Computed values

crystal & symmetry & system & functional & remark & result \\
\hline
BaF2(111) & - & top Ba atom (originally bonded to 7 F) carrying 2 HCOO (the surface has 2 F fewer), 1.48 nm² cell & r²SCAN+rVV10 & - & Bader charge of the Ba atom 1.70 e; total Bader charge of the ligands -1.73 e; outward displacement of the Ba atom 0.07 Å; length of the Ba atom's shortest bond to the surface 2.58 Å; number of the Ba atom's remaining bonds to the surface 5 \\
bare AlN(10-10) & - & surface N atom (bonded to 4 Al; 0.1 Å below the adsorbate-free surface's top heavy atom) beside reacted F2 (split into 2 × F (on Al)), coverage 1.08 per nm² & HSE06 ΔSCF on r²SCAN+rVV10 geometries & its lab check passed, but had no case like this; other products may be lower & core-level N 1s binding energy (from the vacuum level of the adsorbate-free surface, calibrated to one measured line) 401.05 eV; core-level N 1s binding-energy shift (relative to the substrate's own line) -0.07 eV \\
SiO₂(101) (α-cristobalite, single SiOH: 4.9 nm⁻²) & - & N atom (in C10H26MoN3O; bonded to H, C and Mo) of the adsorbed product of the step O-Mo(NtBu)2(NMe2)* + H2O → O-Mo(NtBu)(NHtBu)(NMe2)(OH)* (earlier: Mo(NtBu)2(NMe2)2 binds at O-H and loses NMe2 as HNMe2), adsorbate coverage of 0.61 per nm² & r²SCAN+rVV10 & the product may have lower forms & bond length N-H 1.02 Å; bond length N-C 1.47 Å; bond length N-Mo 1.93 Å; height above the adsorbate-free surface's top heavy atom 2.7 Å \\
gas-phase ligand exchange MoO₂Cl₂ + CH₃C(O)OH → MoO₂(CH₃C(O)O)Cl + HCl & - & - & ωB97M-V//ωB97X-D3(BJ) & this method missed its lab check on transition metals' reaction enthalpies & reaction enthalpy at 298 K 3.6 kJ/mol; Gibbs energy of reaction at 100 °C and 1 bar 14.2 kJ/mol; Gibbs energy of reaction at 200 °C and 1 bar 17.4 kJ/mol; Gibbs energy of reaction at 300 °C and 1 bar 20.5 kJ/mol; Gibbs energy of reaction at 400 °C and 1 bar 23.5 kJ/mol \\
corundum (Al₂O₃) & - & C_O-Hᵢ associate, net spin moment: 1 μB for charge +2, 0 μB for charge +1, metastable defect configuration for charge +2 & DD-r²SCAN & one charge is never the lowest (negative U); such values missed their lab check & relaxation energy (charge +2, from the geometry of charge +1) 1.87 eV; Huang Rhys factor (charge +2, from the geometry of charge +1) 27; effective phonon energy (charge +2, along the +2/+1 configuration coordinate) 64 meV; relaxation energy (charge +1, from the geometry of charge +2) 2.15 eV; Huang Rhys factor (charge +1, from the geometry of charge +2) 29; effective phonon energy (charge +1, along the +2/+1 configuration coordinate) 69 meV \\
C-type Y₂O₃ & - & Oᵢ, charge 0, C1 symmetry, atom: the defect's O, with 1 O and 3 Y as neighbours & r2SCAN & - & on-site force constant (stiffest axis, with all other atoms held) 24.7 eV/Å²; on-site force constant (middle axis, with all other atoms held) 17.3 eV/Å²; on-site force constant (softest axis, with all other atoms held) 4.53 eV/Å² \\
Ge(100)-(2×1):Cl with one Cl per dimer Ge atom & - & recoil ejection of GeCl from the surface, θ = 25° from the outward normal, φ random over open azimuths, GeCl kicked as a whole, 3 Ge-Ge surface bonds, Ge 2.03 Å beneath the highest atom, 1.28 nm² cell, T = 0 K & HSE06 on r²SCAN geometries & the same calculation in r2SCAN missed its lab check on differences between elements' cohesive energies & frozen-atom removal energy (to take neutral GeCl far away with every atom frozen) 4.87 eV \\
InAl₃As₄ & No. 215 & Nb_Al, atomically ordered alloy & r²SCAN with HSE06 band edges & a charge may not be stable & highest stable charge 2 e; lowest stable charge -1 e \\